Calculated properties

Formula, Space group, Case, Theory, Remark, me* [m_0]
Zn4Be2S3Se3, Cm, -, GGA-PBE, -, 0.18
Ba4SrCdO6, Pmmm, -, GGA-PBEsol, -, 0.44
Zr4PbCaBa2O12, I4/mmm, -, DFT-LDA, -, 0.51
Zn3MgCd4Te8, I-4m2, -, GGA-PBEsol, -, 0.08
CdHg2Zn2Te5, Imm2, -, r2SCAN meta-GGA, -, 0.05
GaAl4As5, Cm, -, r2SCAN meta-GGA, doubtful: the result may have an error that comes from the set-up or the analysis, 0.18
In2TeSe, C2/m, "2D slab, thickness of 2 layers", DFT-LDA, -, 0.35
rutile hafnium oxide, P4_2/mnm, -, r2SCAN meta-GGA, -, 0.77
In2GaAlSe3S3, P1, -, PBE+D4+SOC, doubtful: the gap is so narrow that the bands may be inverted, 0.06
Bi4O4TeSe, Cmmm, -, r2SCAN meta-GGA, -, 0.16
SrBaTe2O6, Pm, -, GGA-PBEsol, -, 1.64
NbVO5, P2/m, -, GGA-PBE, -, 1.25
HgZn2S2Se, Imm2, -, GGA-PBEsol, -, 0.08
Ga2TeSe, P63mc, "sheet, 1 layer", revTPSS, -, 0.16
Na2PNbS6, R3, -, GGA-PBEsol, -, 0.81
Zr2Se3S, P21, -, r2SCAN meta-GGA, -, 0.59
CsRbAs2O4, Pmc21, -, PBE+D3(BJ), -, 0.84
GaAlIn4N6, Cm, -, GGA-PBE, -, 0.06
gray As, R-3m, "sheet, 1 layer", rev-vdW-DF2, -, 0.23
Hf3S4Se2, C2/m, -, rev-vdW-DF2, doubtful, 0.51
Ge8S4Te3Se, Cm, -, DFT-LDA, doubtful, 0.21
MgSiO3, C2/m, -, GGA-PBEsol, -, 0.42
SnTiPbBaO6, Pm, -, optB86b-vdW+U, -, 0.43
LiNa3O2, Pn-3m, -, DFT-LDA, -, 0.38